Simulation summary

At the r²SCAN+rVV10 level, the reaction BCl3(g) → BCl2* + Cl* (dissociative adsorption) at the two atoms of one dimer (bare Ge and bare Ge) on otherwise Cl-covered Ge(001)-2×1 (2.56 nm² cell) shows a R(B-Ge) in the transition-state geometry, new bond of 2.82 Å, a R(Cl-Ge) in the transition-state geometry, new bond of 2.47 Å, a TS bond length of the B–Cl bond that is cleaved of 1.88 Å and a minimum possible magnitude of the imaginary frequency at the saddle point of 114 cm^-1.